With r²SCAN, we obtain for LiYO2 [R-3m, no. 166] an E_f of -3.1 eV per atom.
Calculations on LiTi2Cl6 [C2/m, no. 12] with r2SCAN+U (remark: the magnetic order is undecided) yield a magnetization M of 0.3 μB/atom.
With HSE, we obtain for K2FeF4 [I4/mmm, no. 139] a highest magnetic moment on any atom of 3.44 μ_B, a magnetic polarization J of 0.00 T and an energy of the lowest non-ferromagnetic order relative to the ferromagnetic state of -29 meV per magnetic atom.
With r²SCAN, we obtain for Na5BiO4 [P-1] a volume of 15 Å³/atom.
With r2SCAN+rVV10, we obtain for Si2B3O4S3 [C2/m, no. 12] a volume of 14 Å³/atom.
With PBEsol+DMFT at 600 K, we obtain for SrMnO2 [R-3m, no. 166] (double counting: following, kelvin: 600) a smaller of the magnetic-ion shares of the valence and conduction band edge states in DMFT, taken as 0 when no gap exists or a wide band sets it of 0.0 % and a site-averaged persistent magnetic moment μ_Mn in DMFT of 4.9 μ_B.
Calculations on RbPaS3 [Cmcm, no. 63] with HSE yield a calculated energy gap of 2.5 eV.
Calculations on K3U4O12 [P4mm, no. 99] with PET-OMat, harmonic, on a structure that the potential relaxed and DFT didn't yield a minimum optical mode frequency at Γ from a machine-learning force field (MLFF, imaginary modes negative) of 39 cm⁻¹, a highest Γ-point phonon frequency without LO-TO splitting (machine-learning potential) of 582 cm⁻¹, a lowest cell-doubling zone-boundary phonon frequency (MLIP, imaginary modes shown as negative) of -28 cm⁻¹, a frequency of the most unstable phonon mode with a machine-learned interatomic potential (negative, or 0 if all modes are stable) of -28 cm⁻¹ and an upper limit of the phonon spectrum predicted by an ML potential of 785 cm⁻¹.
Calculations on CdMnSe2 [Pna21, no. 33] with r2SCAN+rVV10 yield a magnetization M of 0.0 μB/atom.
Calculations on KThI4 [C2/c, no. 15] with r2SCAN+rVV10 yield an E_f of -1.5 eV per atom.
Calculations on MnI2 [Fd-3m, no. 227] with r2SCAN+U yield a theoretical density of 4.84 g/cc and a ΔE vs. competing phases of -384 meV/atom. When MnI2 (P-3m1) is measured, the density is 5 g/cm³ (given as specific gravity).
With r²SCAN, we obtain for Cs2LiVO4 [Cmc21, no. 36] a theoretical density of 4.26 g/cc, a ΔE vs. competing phases of -28 meV/atom and a cohesive energy E_c of 4.82 eV per atom.
With r2SCAN+rVV10, we obtain for FeBrF [P21/c, no. 14] a volume of 19 Å³/atom.
Calculations on MnGeP2 [I-42d] with r2SCAN+rVV10 yield a largest altermagnetic band splitting of 0.34 eV, an average altermagnetic (AM) splitting of opposite-spin bands of 0.044 eV and an E(lowest non-altermagnetic order) − E(lowest altermagnetic order) of 35.5 meV per magnetic atom.
With DD-r2SCANH with spin-orbit coupling, we obtain for vacancy-ordered double perovskite Cs2PdBr6 a lowest direct band-to-band transition energy minus band gap in DD-r2SCANH of 0.10 eV.
Calculations on LaPtCu [P63/mmc, no. 194] with GGA-PBEsol yield a theoretical density of 10.60 g/cc and a total density of states (TDOS) at E_F of 0.60 per eV per atom.
With r2SCAN+rVV10, we obtain for GaZrS3 [P3m1] a volume of 23 Å³/atom.
Calculations on CsFe2As2 [I4/mmm, no. 139] with GGA-PBE yield a volume of 23 Å³/atom.
With GGA-PBE, we obtain for NiPd8As [C2/m] a magnetization M of 0.0 μB/atom.
Calculations on BeAlB [F-43m, no. 216] with r²SCAN yield a bulk modulus K of 146 GPa.
With r2SCAN+U, we obtain for CsCoO2 [Pnma, no. 62] a volume of 18 Å³/atom.
With r²SCAN, we obtain for MnCr2VSe6 [R-3, no. 148] a theoretical density of 5.41 g/cc, a ΔE vs. competing phases of 34 meV/atom, a cohesive energy E_c of 3.86 eV per atom and a total density of states (TDOS) at E_F of 0.38 per eV per atom.
Calculations on HfNbN2 [P4/mmm, no. 123] (NSP calculation) with r²SCAN yield a bulk modulus K of 300 GPa.
Calculations on Li2CrO3 [C2/c] (double counting: following, kelvin: 600) with PBEsol+DMFT at 600 K yield a proportion of states on the magnetic ions at that gap's poorer edge of 68 %.
With r2SCAN+U+rVV10, we obtain for MnCl2 [P-1, no. 2] a theoretical density of 3.12 g/cc and a ΔE vs. competing phases of 8 meV/atom. In the lab, MnCl2 (scacchite, R-3m) shows a density of 2.98 g/cm³ (specific gravity).
With r2SCAN+rVV10, we obtain for Ti2Pt2BeSi [P4mm] (no spin) an E_f of -0.7 eV per atom.
Calculations on ZrB6 [Pm-3m] with GGA-PBE yield an elastic shear modulus of 43 GPa and a Young's modulus (Y) of 119 GPa.
Calculations on orthorhombic MnCoSi [Pnma, no. 62] with r²SCAN yield a bulk modulus K of 168 GPa.
With r2SCAN+rVV10, we obtain for Na2WCl6 [P-31c] a calculated energy gap of 0.2 eV.
With r²SCAN, we obtain for Mg2VMoO6 [R3, no. 146] a highest magnetic moment on any atom of 1.35 μ_B and an energy of the lowest non-ferromagnetic order relative to the ferromagnetic state of 11 meV per magnetic atom.
With r²SCAN, we obtain for Cs4CaCr3Br12 [Im-3, no. 204] a highest magnetic moment on any atom of 3.59 μ_B, a magnetic polarization J of 0.22 T and an energy of the lowest non-ferromagnetic order relative to the ferromagnetic state of 71 meV per magnetic atom.
With r²SCAN, we obtain for D1a WNi4 a calculated energy gap of 0.0 eV.